{"compound": "In substituting for W in free-standing monolayer 2H-WSe2", "method": "rev-vdW-DF2", "stable charge state at midgap Fermi level [e]": 0.00}